DFT results

La6Zn4O13 (space group Cm, monoclinic); r2SCANh; volume 14.1 Å³ per atom
BiSe (space group Cmcm), (010) surface; r2SCAN+D4 (remark: perhaps lowered by a distortion); surface energy 0.22 J/m²
BiZr4Te3 (space group Pmmn); HSE06 hybrid DFT; calculated band gap 0.00 eV
ReOsGaSi2 (space group I4mm, tetragonal); r2SCAN meta-GGA; net moment 0.00 μB per atom